Relaxed structures from a DFT study of O2 adsorbed on Ir(100)

They can include metastable forms and reference structures, such as a clean host or a free molecule. Learned potentials proposed many of the starting structures, and made any amorphous part.

A slab (Ir80O2), relaxed in rev-vdW-DF2 with the first 48 atoms held:
82
Lattice="10.9144 0 0 0 10.9144 0 0 0 25" pbc="T T F"
Ir 0 0 6
Ir 2.729 0 6
Ir 5.457 0 6
Ir 8.186 0 6
Ir 0 2.729 6
Ir 2.729 2.729 6
Ir 5.457 2.729 6
Ir 8.186 2.729 6
Ir 0 5.457 6
Ir 2.729 5.457 6
Ir 5.457 5.457 6
Ir 8.186 5.457 6
Ir 0 8.186 6
Ir 2.729 8.186 6
Ir 5.457 8.186 6
Ir 8.186 8.186 6
Ir 1.364 1.364 7.929
Ir 4.093 1.364 7.929
Ir 6.822 1.364 7.929
Ir 9.55 1.364 7.929
Ir 1.364 4.093 7.929
Ir 4.093 4.093 7.929
Ir 6.822 4.093 7.929
Ir 9.55 4.093 7.929
Ir 1.364 6.822 7.929
Ir 4.093 6.822 7.929
Ir 6.822 6.822 7.929
Ir 9.55 6.822 7.929
Ir 1.364 9.55 7.929
Ir 4.093 9.55 7.929
Ir 6.822 9.55 7.929
Ir 9.55 9.55 7.929
Ir 0 0 9.859
Ir 2.729 0 9.859
Ir 5.457 0 9.859
Ir 8.186 0 9.859
Ir 0 2.729 9.859
Ir 2.729 2.729 9.859
Ir 5.457 2.729 9.859
Ir 8.186 2.729 9.859
Ir 0 5.457 9.859
Ir 2.729 5.457 9.859
Ir 5.457 5.457 9.859
Ir 8.186 5.457 9.859
Ir 0 8.186 9.859
Ir 2.729 8.186 9.859
Ir 5.457 8.186 9.859
Ir 8.186 8.186 9.859
Ir 1.38 1.381 11.841
Ir 4.077 1.381 11.841
Ir 6.817 1.357 11.806
Ir 9.555 1.357 11.805
Ir 1.362 4.093 11.837
Ir 4.095 4.093 11.836
Ir 6.822 4.093 11.805
Ir 9.549 4.093 11.805
Ir 1.38 6.805 11.841
Ir 4.077 6.805 11.841
Ir 6.817 6.829 11.805
Ir 9.554 6.829 11.805
Ir 1.362 9.55 11.81
Ir 4.095 9.55 11.81
Ir 6.823 9.55 11.816
Ir 9.549 9.55 11.816
Ir 8.186 0.004 13.634
Ir 5.493 2.724 13.634
Ir 8.186 2.726 13.627
Ir 10.879 2.724 13.633
Ir 5.492 5.462 13.633
Ir 8.185 5.46 13.627
Ir 10.878 5.462 13.634
Ir 2.729 8.209 13.642
Ir 5.461 8.189 13.637
Ir 8.186 8.182 13.634
Ir 10.911 8.19 13.638
Ir 2.729 10.891 13.642
Ir 5.461 10.911 13.638
Ir 10.911 10.911 13.637
Ir 2.729 2.685 13.75
Ir 2.728 5.501 13.75
O 2.727 3.392 15.568
O 2.727 4.794 15.568

A slab (Ir80O2), relaxed in rev-vdW-DF2 with the first 48 atoms held:
82
Lattice="10.9144 0 0 0 10.9144 0 0 0 25" pbc="T T F"
Ir 0 0 6
Ir 2.729 0 6
Ir 5.457 0 6
Ir 8.186 0 6
Ir 0 2.729 6
Ir 2.729 2.729 6
Ir 5.457 2.729 6
Ir 8.186 2.729 6
Ir 0 5.457 6
Ir 2.729 5.457 6
Ir 5.457 5.457 6
Ir 8.186 5.457 6
Ir 0 8.186 6
Ir 2.729 8.186 6
Ir 5.457 8.186 6
Ir 8.186 8.186 6
Ir 1.364 1.364 7.929
Ir 4.093 1.364 7.929
Ir 6.822 1.364 7.929
Ir 9.55 1.364 7.929
Ir 1.364 4.093 7.929
Ir 4.093 4.093 7.929
Ir 6.822 4.093 7.929
Ir 9.55 4.093 7.929
Ir 1.364 6.822 7.929
Ir 4.093 6.822 7.929
Ir 6.822 6.822 7.929
Ir 9.55 6.822 7.929
Ir 1.364 9.55 7.929
Ir 4.093 9.55 7.929
Ir 6.822 9.55 7.929
Ir 9.55 9.55 7.929
Ir 0 0 9.859
Ir 2.729 0 9.859
Ir 5.457 0 9.859
Ir 8.186 0 9.859
Ir 0 2.729 9.859
Ir 2.729 2.729 9.859
Ir 5.457 2.729 9.859
Ir 8.186 2.729 9.859
Ir 0 5.457 9.859
Ir 2.729 5.457 9.859
Ir 5.457 5.457 9.859
Ir 8.186 5.457 9.859
Ir 0 8.186 9.859
Ir 2.729 8.186 9.859
Ir 5.457 8.186 9.859
Ir 8.186 8.186 9.859
Ir 1.36 1.356 11.806
Ir 4.098 1.357 11.806
Ir 6.837 1.381 11.841
Ir 9.534 1.381 11.841
Ir 1.365 4.093 11.805
Ir 4.092 4.093 11.806
Ir 6.819 4.093 11.836
Ir 9.552 4.093 11.836
Ir 1.36 6.829 11.806
Ir 4.098 6.829 11.806
Ir 6.837 6.805 11.841
Ir 9.535 6.805 11.841
Ir 1.366 9.55 11.816
Ir 4.092 9.55 11.816
Ir 6.82 9.55 11.81
Ir 9.552 9.55 11.81
Ir 2.729 0.004 13.635
Ir 0.036 2.724 13.633
Ir 2.729 2.726 13.627
Ir 5.422 2.724 13.633
Ir 0.036 5.462 13.633
Ir 2.729 5.46 13.627
Ir 5.422 5.462 13.633
Ir 0.004 8.189 13.638
Ir 2.729 8.182 13.635
Ir 5.454 8.189 13.638
Ir 8.186 8.209 13.642
Ir 0.004 10.911 13.638
Ir 5.454 10.911 13.637
Ir 8.186 10.891 13.642
Ir 8.185 2.685 13.749
Ir 8.185 5.5 13.75
O 8.189 3.392 15.567
O 8.189 4.794 15.568
